rev-vdW-DF2 predicts that the band of the umbrella of SiH3 bonded to Si (one mode per cell) at the reacting site after the step Si2H6(g) → Si2H5* + H* (at neighbouring atoms of two dimers in one row (bare Si and bare Ge)) on adsorbate-free Si(001)-(2x1) (2.4 nm² cell) (remark: the product may have lower forms) has a band position (harmonic approximation) of 825 cm-1.